DFT results

Task: estimate the AMSET (r2SCAN's bands fitted to HSE06's, with spin-orbit coupling) result for Li2MgSiS4 [No. 31].
Answer: hole mobility at p = 10¹⁹ cm⁻³ and 300 K (AMSET) 6 cm²/(V s), 1/τ_POP (holes, pure crystal, 300 K) 77.2 per ps and relative contribution of polar optical phonons to hole scattering in the pure crystal at room temperature 62 %

Q: What does AMSET (r2SCAN's bands fitted to HSE06's, with spin-orbit coupling) give for Cu2MgSiS4 [Pmn21]?
A: The hole mobility at p = 10¹⁹ cm⁻³ and 300 K (AMSET) is 21 cm²/(V s), the 1/τ_POP (holes, pure crystal, 300 K) is 40.3 per ps and the relative contribution of polar optical phonons to hole scattering in the pure crystal at room temperature is 91 %.